DFT results

Q: What does r²SCAN give for TaNbRu₄Co₂ [I4/mmm]?
A: The volume per atom is 14 A^3/atom.